Formula & System & Method & Remark & Result \\
\hline
Si(001)-(2×1):H surface, apart from the reacting sites & reaction PH3(g) → PH2* + H* (dissociative adsorption) at the two atoms of one dimer (bare Si and bare Si), surface cell area 2.36 nm² & transition-state theory on HSE06-D3(BJ)//r²SCAN+rVV10 with a CCSD(T) cluster correction & r2SCAN+rVV10 missed its lab check on barriers & log10 of the gas-surface reaction rate in s⁻¹ per free site at a reactant gas pressure of 1 Torr and 400 °C 3.9; log10 of the gas-surface reaction rate in s⁻¹ per free site at a reactant gas pressure of 1 Torr and 600 °C 3.6; log10 of the gas-surface reaction rate in s⁻¹ per free site at a reactant gas pressure of 1 Torr and 800 °C 3.4; log10 of the gas-surface reaction rate in s⁻¹ per free site at a reactant gas pressure of 1 Torr and 1000 °C 3.3; log10 of the rate constant in s⁻¹ from the adsorbed state at 400 °C 7.3; log10 of the rate constant in s⁻¹ from the adsorbed state at 600 °C 8.5 \\
(0001) face of alpha-quartz SiO2 bearing 9.7 fluorine atoms per square nanometer & etch step (*O)2SiF2 + CHF3(g) → (*O)SiF3 + *OCHF2 (CHF3 breaking the Si-O back bond), 1.44 nm² supercell & transition-state theory on HSE06-D3(BJ)//r²SCAN+rVV10 & r2SCAN+rVV10 missed its lab check on barriers & log₁₀[r(1 Torr, 25 °C)/s⁻¹] for reaction from the gas phase (r per free site) -52.5; log₁₀[r(1 Torr, 250 °C)/s⁻¹] for reaction from the gas phase (r per free site) -29.6; log₁₀[r(1 Torr, 600 °C)/s⁻¹] for reaction from the gas phase (r per free site) -17.2; log10 of the rate constant in s⁻¹ for reaction from the adsorbed state at 25 °C -43.7 \\
Si0.5Ge0.5(100)-(2×1), with one Cl on each dimer atom & etch step (*Ge)(*GeCl)(*Si)SiCl + HCl(g) → (*Ge)(*Si)SiCl2 + *GeHCl (HCl breaking the Si-Ge dimer bond), surface unit cell of 1.22 nm² & transition-state theory on HSE06-D3(BJ)//r²SCAN+rVV10 & r2SCAN+rVV10 missed its lab check on barriers; one random arrangement of the alloy & log10 of the rate of passing over the activation barrier in s⁻¹ per available site, gas reactant at 1 Torr, 25 °C -23.1; log10 of the rate of passing over the activation barrier in s⁻¹ per available site, gas reactant at 1 Torr, 250 °C -11.9; log10 of the rate of passing over the activation barrier in s⁻¹ per available site, gas reactant at 1 Torr, 600 °C -5.8; log10 of the rate constant (s⁻¹) from the adsorbed state at 25 °C -16.8; log10 of the rate constant (s⁻¹) from the adsorbed state at 250 °C -4.6 \\
H-covered Ge(111) & reaction Si2H6(g) + H* → Si2H5* + H2(g) (exchange with a surface group; the molecule's Si atom gives one of its own H atoms to the leaving group, and takes the surface's) at a surface Ge atom, 1.25 nm² cell & transition-state theory on RPBE//r²SCAN+rVV10 & not checked against measurements & log10 of the gas-surface reaction rate in s⁻¹ per free site at a reactant gas pressure of 1 Torr and 300 °C -15.5; log10 of the gas-surface reaction rate in s⁻¹ per free site at a reactant gas pressure of 1 Torr and 400 °C -12.5; log10 of the gas-surface reaction rate in s⁻¹ per free site at a reactant gas pressure of 1 Torr and 500 °C -10.3 \\